First-principles data

WC gives a neutral As-on-In antisite in InGa3PAs3 in Pmm2 (32-atom cell, from the pure elements) (remark: doubtful: it includes the strain energy of another functional's geometry) a formation enthalpy of 1.8 eV.
As measured, Fe0.5Ni0.5 (alloy, Fm-3m) has an ordered moment of 2.6 μB (for Fe, neutron diffraction and magnetometry). PBEsol+SOC gives FeNi in I4₁/amd a density of states within about 0.2 eV of the Fermi energy of 1.071 states/eV per atom, a largest local spin magnetic moment μ_spin of 2.637 μB and a max. abs. orbital moment on a single atom of 0.050 μB.
r2SCAN+SOC gives neutral antisite Sr on the Bi sublattice in BiAuSrSe₃ in P2₁/m (24-atom supercell, referenced to the pure elements) (remark: doubtful: it includes the strain energy of another functional's geometry) a formation enthalpy of -3.4 eV.
HISS predicts that the (100) surface of Mg2CdZn2Se5 in I-4m2 (4.1 Å film) has a conduction band minimum below the vacuum level of 3.2 eV.
SCAN+rVV10 gives a substitutional Sn impurity at the Al site (site 1 of 5) in Al₅Ru₈Ti₃ in I4mm (site fraction 1/10) (remark: doubtful: it includes the strain energy of another functional's geometry) a substitution energy E_sub of 1.2 eV.
LDA predicts that HgMnRb₂Cl₆(100) surface in Fm3̄m (14.4-Å-thick slab) (remark: not the ground state) has a largest local spin magnetic moment μ_spin of 4.493 μB.
PBEsol gives Zn₂CoFe₃Ti₆ in I4mm an atomic volume of 13 Å³ per atom.
r2SCAN+rVV10 predicts that a neutral Cr vacancy in Cr₂ZnBaO₈ in R3̄ (36-atom supercell, referenced to the pure elements) has a formation enthalpy of 14.5 eV.
HSEsol predicts that a two-dimensional (2D) nanosheet of copper sulfate (CuSO₄) has an ionization potential of 9.1 eV.
PBEsol gives the (100) surface of Cu2In2Sb in C2/m (8.6 Å film) a mean nearest-neighbour distance of 2.643 Å, an extent of the slab's atomic coordinates along the surface normal of 7.067 Å and a minimum interatomic distance of 2.461 Å.
r²SCAN gives I substituting for Te in HgZnSTe in P63mc (1 in 8) a calculated ε(lowest unoccupied) − ε(highest occupied) of 0.000 eV.
PET-OMat-S (machine-learned potential) predicts that Ni₁₇Nb in C2/m (middle dopant pair) has an E(pair) − E(isolated defects) of -0.236 eV.
HSE06 predicts that a substitutional Co impurity at the Cr site (next to 8 Al and 6 Cr) in AlCr in Pnma (site fraction 1/16) (remark: doubtful: the moment doesn't fit the electron count, so bands are partly filled on this k-mesh) has a calculated ε(lowest unoccupied) − ε(highest occupied) of 0.000 eV, a total spin moment per cell of 6.5 μB and a largest local spin magnetic moment μ_spin of 3.251 μB.
PET-OMat-S (machine-learned potential) gives a substitutional Ti impurity at the Nb site in Mn₃Nb₂Ge in P6₃/mmc (site fraction 1/12) a substitution energy E_sub of -0.3 eV.
HSE06 predicts that a (110) film of GdCu2In (about 9 Å thick) has a density of states within about 0.2 eV of the Fermi energy of 0.453 states/eV per atom, a spin polarisation near the Fermi level of -7.20 % and a largest local spin magnetic moment μ_spin of 7.169 μB.
r²SCAN predicts that a substitutional Ag impurity at the In site in InCu₄Au in F4̄3m (site fraction 1/4) has a substitution energy E_sub of 0.4 eV.
AM05 predicts that Ag₆CaSr₂(101̄0) surface in P6/mmm (14.1-Å-thick slab) has a density of states within about 0.2 eV of the Fermi energy of 0.331 states/eV per atom.
r2SCAN+rVV10 gives Ni₂YSb₂(100) surface in P4/nmm (6.5-Å-thick slab) a calculated band gap of 0.0 eV.
r²SCAN gives Bi₂BaO₆(112̄0) surface in P3̄1m (8.4-Å-thick slab) an ionization potential of 7.2 eV.
r²SCAN predicts that BiAu(110) surface in Fm3̄m (14.4-Å-thick slab) has a surface energy of 0.5 J m⁻².
r2SCAN+D4 gives the (001) surface of SrAuP in P213 (9.8 Å film) an ionization potential of 3.8 eV.
r²SCAN gives Ga₂AgLiS₄ in I4̄ a CBM effective mass of 0.26 m₀.
HSE06 predicts that a substitutional In impurity at the Hf site in Hf₂PbBaO₆ in Amm2 (site fraction 1/6) (remark: doubtful: it includes the strain energy of another functional's geometry) has a substitution energy E_sub of 8.9 eV.
LDA gives the (010) surface of TiMn2Pt3 in Cmmm (17.7 Å film) (remark: not the ground state) a density of states within about 0.2 eV of the Fermi energy of 0.758 states/eV per atom, a spin polarisation near the Fermi level of -31.92 % and a largest local spin magnetic moment μ_spin of 4.241 μB.